{"compound": "B1 ClLi", "system": "temperature: 300", "method": "Boltzmann equation in r2SCAN", "mean fractional phonon linewidth at T = 300 K from r²SCAN Boltzmann transport calculations [%]": 20.20}
{"compound": "Gd2MgO6Si", "space_group": "P21/c", "system": "temperature: 300", "method": "Boltzmann equation in r2SCAN", "mean fractional phonon linewidth at T = 300 K from r²SCAN Boltzmann transport calculations [%]": 1.93, "relative coherence contribution to the lattice thermal conductivity at 300 K (BTE, r2SCAN) [%]": 6.35}
{"compound": "AgCdCsSeTe", "space_group": "Pnma", "system": "temperature: 300", "method": "Boltzmann equation in r2SCAN+rVV10", "mean fractional phonon linewidth at T = 300 K from r²SCAN Boltzmann transport calculations [%]": 8.36}
{"compound": "BeBr2I4K2Sr", "space_group": "C2/c", "method": "Boltzmann equation in r2SCAN", "mean fractional phonon linewidth at T = 300 K from r²SCAN Boltzmann transport calculations [%]": 17.34}
{"compound": "TiTaRu4AlSi", "space_group": "P4/mmm", "system": "temperature: 300", "method": "Boltzmann equation in r2SCAN", "mean fractional phonon linewidth at T = 300 K from r²SCAN Boltzmann transport calculations [%]": 0.33, "relative coherence contribution to the lattice thermal conductivity at 300 K (BTE, r2SCAN) [%]": 0.60}
{"compound": "Ge3MnO8", "space_group": "Cmmm", "system": "temperature: 300", "method": "Boltzmann equation in r2SCAN", "mean fractional phonon linewidth at T = 300 K from r²SCAN Boltzmann transport calculations [%]": 0.83, "relative coherence contribution to the lattice thermal conductivity at 300 K (BTE, r2SCAN) [%]": 1.31}
{"compound": "In2N21P12", "space_group": "C2/m", "system": "temperature: 300", "method": "Boltzmann equation in r2SCAN", "mean fractional phonon linewidth at T = 300 K from r²SCAN Boltzmann transport calculations [%]": 1.04, "relative coherence contribution to the lattice thermal conductivity at 300 K (BTE, r2SCAN) [%]": 10.55}
{"compound": "CsGeSb", "space_group": "Pnma", "system": "temperature: 300", "method": "Boltzmann equation in r2SCAN", "mean fractional phonon linewidth at T = 300 K from r²SCAN Boltzmann transport calculations [%]": 9.88}
{"compound": "Cl4KMgRb", "space_group": "Pnma", "system": "temperature: 300", "method": "Boltzmann equation in r2SCAN", "mean fractional phonon linewidth at T = 300 K from r²SCAN Boltzmann transport calculations [%]": 7.10}
{"compound": "2H-CuO2Sc", "system": "temperature: 300", "method": "Boltzmann equation in r2SCAN", "mean fractional phonon linewidth at T = 300 K from r²SCAN Boltzmann transport calculations [%]": 1.33, "relative coherence contribution to the lattice thermal conductivity at 300 K (BTE, r2SCAN) [%]": 0.89}
{"compound": "ZnTe2", "space_group": "Pa-3", "system": "temperature: 300", "method": "Boltzmann equation in r2SCAN+rVV10", "mean fractional phonon linewidth at T = 300 K from r²SCAN Boltzmann transport calculations [%]": 11.30}
{"compound": "As2Ge5Zn", "space_group": "P-4m2", "system": "temperature: 300", "method": "Boltzmann equation in r2SCAN", "mean fractional phonon linewidth at T = 300 K from r²SCAN Boltzmann transport calculations [%]": 0.56, "relative coherence contribution to the lattice thermal conductivity at 300 K (BTE, r2SCAN) [%]": 0.37}
{"compound": "Al4BeMgMn2Mo3O16", "space_group": "P3m1", "system": "temperature: 300", "method": "Boltzmann equation in r2SCAN", "mean fractional phonon linewidth at T = 300 K from r²SCAN Boltzmann transport calculations [%]": 1.00, "relative coherence contribution to the lattice thermal conductivity at 300 K (BTE, r2SCAN) [%]": 3.89}
{"compound": "SV", "space_group": "P63/mmc", "system": "temperature: 300", "method": "Boltzmann equation in r2SCAN", "mean fractional phonon linewidth at T = 300 K from r²SCAN Boltzmann transport calculations [%]": 0.81, "relative coherence contribution to the lattice thermal conductivity at 300 K (BTE, r2SCAN) [%]": 0.51}
{"compound": "B2CrGaO6", "space_group": "R-3", "system": "temperature: 300, grain: 20", "method": "Boltzmann equation in r2SCAN", "mean fractional phonon linewidth at T = 300 K from r²SCAN Boltzmann transport calculations [%]": 0.80, "relative coherence contribution to the lattice thermal conductivity at 300 K (BTE, r2SCAN) [%]": 1.31}
{"compound": "BeRuSi", "space_group": "I4mm", "system": "temperature: 300", "method": "Boltzmann equation in r2SCAN", "mean fractional phonon linewidth at T = 300 K from r²SCAN Boltzmann transport calculations [%]": 0.69, "relative coherence contribution to the lattice thermal conductivity at 300 K (BTE, r2SCAN) [%]": 0.23}
{"compound": "ordered W0.875Mo0.125Se2", "space_group": "P-6m2", "method": "Boltzmann equation in r2SCAN+rVV10", "mean fractional phonon linewidth at T = 300 K from r²SCAN Boltzmann transport calculations [%]": 0.22, "average lattice thermal conductivity at 300 K (r2SCAN+rVV10) [W/m-K]": 32.4}
{"compound": "Cl4Cs2Mg", "space_group": "Pnma", "system": "temperature: 300", "method": "Boltzmann equation in r2SCAN", "mean fractional phonon linewidth at T = 300 K from r²SCAN Boltzmann transport calculations [%]": 36.32}
{"compound": "BeO4Sm2", "space_group": "Pna21", "system": "temperature: 300", "method": "Boltzmann equation in r2SCAN", "mean fractional phonon linewidth at T = 300 K from r²SCAN Boltzmann transport calculations [%]": 5.00, "relative coherence contribution to the lattice thermal conductivity at 300 K (BTE, r2SCAN) [%]": 62.00}
{"compound": "Cu3O6Pd2Pt", "space_group": "Pmna", "system": "temperature: 300", "method": "Boltzmann equation in r2SCAN", "mean fractional phonon linewidth at T = 300 K from r²SCAN Boltzmann transport calculations [%]": 0.54, "relative coherence contribution to the lattice thermal conductivity at 300 K (BTE, r2SCAN) [%]": 1.05}
{"compound": "Mg2Mn3O8", "space_group": "R-3m", "system": "temperature: 300", "method": "Boltzmann equation in r2SCAN", "mean fractional phonon linewidth at T = 300 K from r²SCAN Boltzmann transport calculations [%]": 0.96, "relative coherence contribution to the lattice thermal conductivity at 300 K (BTE, r2SCAN) [%]": 1.79}
{"compound": "Ag2P2Si", "space_group": "I-42d", "system": "temperature: 300", "method": "Boltzmann equation in r2SCAN", "mean fractional phonon linewidth at T = 300 K from r²SCAN Boltzmann transport calculations [%]": 12.60}
{"compound": "Cs2F4O2W", "space_group": "C2/c", "system": "temperature: 300", "method": "Boltzmann equation in r2SCAN", "mean fractional phonon linewidth at T = 300 K from r²SCAN Boltzmann transport calculations [%]": 9.50}
{"compound": "Cu2Se4SiTl2", "space_group": "Ibam", "system": "temperature: 300", "method": "Boltzmann equation in r2SCAN", "mean fractional phonon linewidth at T = 300 K from r²SCAN Boltzmann transport calculations [%]": 14.79}
{"compound": "Ag5CrGa5Mn4Te15", "space_group": "Cm", "system": "temperature: 300", "method": "Boltzmann equation in r2SCAN", "mean fractional phonon linewidth at T = 300 K from r²SCAN Boltzmann transport calculations [%]": 2.55}
{"compound": "stannite Ag2CdGeSe4", "space_group": "I-42m", "system": "temperature: 300", "method": "Boltzmann equation in r2SCAN", "mean fractional phonon linewidth at T = 300 K from r²SCAN Boltzmann transport calculations [%]": 8.56}
{"compound": "KSiTe4TlZn", "space_group": "I222", "system": "temperature: 300", "method": "Boltzmann equation in r2SCAN", "mean fractional phonon linewidth at T = 300 K from r²SCAN Boltzmann transport calculations [%]": 10.23}
{"compound": "PTa", "space_group": "I41md", "system": "temperature: 300", "method": "Boltzmann equation in r2SCAN", "mean fractional phonon linewidth at T = 300 K from r²SCAN Boltzmann transport calculations [%]": 0.14, "relative coherence contribution to the lattice thermal conductivity at 300 K (BTE, r2SCAN) [%]": 0.17}
{"compound": "Au7Ga3InO14Rh3", "space_group": "P63", "system": "temperature: 300, grain: 50", "method": "Boltzmann equation in r2SCAN", "mean fractional phonon linewidth at T = 300 K from r²SCAN Boltzmann transport calculations [%]": 0.98, "isotropically averaged lattice contribution to the thermal conductivity for a crystallite size of 50 nm at 300 K (DFT, r2SCAN) [W/m-K]": 4.6}
{"compound": "O3SrTe", "space_group": "Pnnm", "system": "temperature: 300", "method": "Boltzmann equation in r2SCAN", "mean fractional phonon linewidth at T = 300 K from r²SCAN Boltzmann transport calculations [%]": 7.20, "relative coherence contribution to the lattice thermal conductivity at 300 K (BTE, r2SCAN) [%]": 71.50}
{"compound": "AsCdIZn", "space_group": "Pna21", "system": "temperature: 300", "method": "Boltzmann equation in r2SCAN+rVV10", "mean fractional phonon linewidth at T = 300 K from r²SCAN Boltzmann transport calculations [%]": 8.70}
{"compound": "GeK3LiO4", "space_group": "Pbca", "system": "temperature: 300", "method": "Boltzmann equation in r2SCAN", "mean fractional phonon linewidth at T = 300 K from r²SCAN Boltzmann transport calculations [%]": 10.40}